Simulation summary

According to r2SCAN, CaLuAlO4 (Aem2) has a total magnetic moment per atom of 0.00 μB per atom.
According to PBE, NpPdPb (P63/mmc) has a total magnetic moment per atom of 1.44 μB per atom.
According to r2SCAN+rVV10, KAg2LaTe4 (I4mm) has a total magnetic moment per atom of 0.00 μB per atom.
According to r2SCAN+rVV10, KCu2Te2 (I4/mmm) has a total magnetic moment per atom of 0.00 μB per atom.
According to r2SCANh, tetragonal BTO (P4mm) has a total magnetic moment per atom of 0.00 μB per atom.
According to HSE06, LiBaAs (P63/mmc) has a total magnetic moment per atom of 0.00 μB per atom.
According to r2SCAN+U, Ba2FeTiO6 (Pmmm) has a total magnetic moment per atom of 0.40 μB per atom.
According to r2SCAN+U, K3AgCrO5 (Cmcm) has a total magnetic moment per atom of 0.00 μB per atom.
According to r2SCAN+U+rVV10, TlVBr3 (P63/mmc) has a total magnetic moment per atom of 0.00 μB per atom.
According to r2SCAN+rVV10, KIn2Br3 (Cmcm) has a total magnetic moment per atom of 0.00 μB per atom.
At the r2SCAN level, Li3Al6O8 (P-3m1) shows a total magnetic moment per atom of 0.00 μB per atom.
According to HSEsol, NaCuS (P63/mmc) has a total magnetic moment per atom of 0.00 μB per atom.
According to r2SCAN, CsLiCd3S4 (R3m) has a total magnetic moment per atom of 0.00 μB per atom.
At the r2SCAN level, magnesium selenate (MgSeO4) (Pnma) shows a total magnetic moment per atom of 0.00 μB per atom.
According to PBEsol, Ba4SrCdBi4 (I222) has a total magnetic moment per atom of 0.00 μB per atom.
According to r2SCAN, Nb2P5 (P21/m) has a total magnetic moment per atom of 0.00 μB per atom.